DFT results

We ran DFT (PBE) on ordered AlAs0.5P0.5 (P3m1, trigonal) ((3,3) superlattice) and found that its V/N is 22.2 Å³ per atom.

When MoTiSSe2Te (Pm, monoclinic) ((1,1) superlattice) is calculated with rev-vdW-DF2, the V/N is 21.7 Å³ per atom.